Computed values

Cd$_2$AlBiO$_6$ [R3], neutral v$_{\mathrm{Cd}}$ defect (site 1 of 2), 40-atom supercell by HLE16 => calculated largest E$_g$ near the Fermi energy 1.165 eV, calculated HOMO-LUMO gap 0.000 eV
ordered Cd$_{0.25}$Zn$_{0.75}$Te [P1] by evGW0@r2SCAN => calculated largest E$_g$ near the Fermi energy 2.099 eV, calculated HOMO-LUMO gap 2.099 eV
BaRuSbO$_6$ [P312], neutral Ba$_{\mathrm{i}}$ defect, 27-atom supercell by B3PW91 (remark: doubtful) => calculated largest E$_g$ near the Fermi energy 1.644 eV
SrNi$_4$O$_8$ [R$\bar{3}$m], Pd$_{\mathrm{Ni}}$ defect (site 1 of 2), substituted fraction x = 1/8 by HSE06 hybrid DFT => calculated largest E$_g$ near the Fermi energy 1.615 eV, calculated HOMO-LUMO gap 1.615 eV, cell spin magnetic moment 4 μ_B, maximum spin magnetic moment on a single atom 0.880 μ_B
MnPdO4 [P-1], W substituting for Mn, 1 in 6 by r2SCAN+rVV10 (remark: doubtful: the moment doesn't fit the electron count, so bands are partly filled on this k-mesh) => calculated largest E$_g$ near the Fermi energy 0.263 eV, calculated HOMO-LUMO gap 0.000 eV
GeSiO4 [I-4], Sn substituting for Ge, 1 in 5 by DFT (PBEsol) => calculated largest E$_g$ near the Fermi energy 4.523 eV, calculated HOMO-LUMO gap 4.523 eV
CsKSeF$_6$ [P312], neutral H$_{\mathrm{i}}$ defect, 27-atom supercell by DSH => calculated largest E$_g$ near the Fermi energy 7.714 eV, calculated HOMO-LUMO gap 7.714 eV, cell spin magnetic moment 1 μ_B, maximum spin magnetic moment on a single atom 0.386 μ_B
ordered Sn$_{0.5}$Si$_{2.5}$N$_4$ [Pm], neutral v$_{\mathrm{Si}}$ defect (site 2 of 5), 28-atom supercell by DD-r2SCANH => calculated largest E$_g$ near the Fermi energy 3.858 eV, calculated HOMO-LUMO gap 3.858 eV
ordered Mg$_{0.4}$Hg$_{0.2}$Zn$_{0.4}$Se [I$\bar{4}$m2], As$_{\mathrm{Se}}$ defect (next to 4 Mg), substituted fraction x = 1/25 by HSE06 hybrid DFT => calculated largest E$_g$ near the Fermi energy 1.545 eV, calculated HOMO-LUMO gap 0.000 eV, cell spin magnetic moment 1 μ_B, maximum spin magnetic moment on a single atom 0.401 μ_B
Cs$_2$Al$_2$As$_2$O$_9$ [P$\bar{1}$], Sn$_{\mathrm{As}}$ defect, substituted fraction x = 1/8 by PBE0-1/3 (remark: doubtful) => calculated largest E$_g$ near the Fermi energy 4.629 eV
K$_2$ScTlI$_6$ [R3] by B1WC => calculated largest E$_g$ near the Fermi energy 3.478 eV, calculated HOMO-LUMO gap 3.478 eV
CsNiC$_2$N$_2$Br [I4/mmm] by HSE06 hybrid DFT => calculated largest E$_g$ near the Fermi energy 3.673 eV, calculated HOMO-LUMO gap 3.673 eV, maximum spin magnetic moment on a single atom 1.715 μ_B
FrK3Cl4 [Cmmm], Ra substituting for K (site 1 of 2), 1 in 12 by HSE06 hybrid DFT => calculated largest E$_g$ near the Fermi energy 5.620 eV, calculated HOMO-LUMO gap 0.000 eV
ordered BiSbSe$_{1.5}$Te$_{1.5}$ [C2/m] by r2SCAN+rVV10 => calculated largest E$_g$ near the Fermi energy 0.373 eV, calculated HOMO-LUMO gap 0.373 eV
FrCoBr$_3$ [P6$_3$/mmc], neutral v$_{\mathrm{Co}}$ defect, 30-atom supercell by HSEsol (remark: doubtful) => calculated largest E$_g$ near the Fermi energy 0.680 eV
Ga8P3As4Sb [Pm] by PBEsol+D3(BJ) => calculated largest E$_g$ near the Fermi energy 0.362 eV, calculated HOMO-LUMO gap 0.362 eV
AgCr$_4$AlS$_8$ [F$\bar{4}$3m], neutral v$_{\mathrm{Cr}}$ defect, 28-atom supercell by HISS (remark: not the ground state; doubtful) => calculated largest E$_g$ near the Fermi energy 0.797 eV, calculated HOMO-LUMO gap 0.797 eV, cell spin magnetic moment 18 μ_B, maximum spin magnetic moment on a single atom 2.999 μ_B
ordered In$_{0.75}$Ga$_{0.125}$Al$_{0.125}$N [Pm] by DD-r2SCANH => calculated largest E$_g$ near the Fermi energy 1.262 eV, calculated HOMO-LUMO gap 1.262 eV
Cd4Se3Te [Pc] by HSE06 hybrid DFT => calculated largest E$_g$ near the Fermi energy 1.409 eV, calculated HOMO-LUMO gap 1.409 eV
Al$_3$AsSb$_2$ [Pm] by DFT (PBEsol) => calculated largest E$_g$ near the Fermi energy 0.609 eV, calculated HOMO-LUMO gap 0.609 eV
ordered Mg$_{1.5}$Zn$_{0.5}$SnO$_4$ [Imm2], neutral v$_{\mathrm{Mg}}$ defect (6-fold site), 28-atom supercell by HSE06 hybrid DFT (remark: doubtful) => calculated largest E$_g$ near the Fermi energy 1.546 eV
KMgSbCl$_6$ [P312], Ge$_{\mathrm{Sb}}$ defect, Ge doping level: 25% by AM05 => calculated largest E$_g$ near the Fermi energy 2.264 eV, calculated HOMO-LUMO gap 0.233 eV
CdZnI4 [P-4m2] by DFT-LDA => calculated largest E$_g$ near the Fermi energy 2.086 eV, calculated HOMO-LUMO gap 2.086 eV
chalcopyrite CdGeAs$_2$ [I$\bar{4}$2d] by HSE06 hybrid DFT => calculated largest E$_g$ near the Fermi energy 0.452 eV, calculated HOMO-LUMO gap 0.452 eV [observed: band gap 0.53 eV]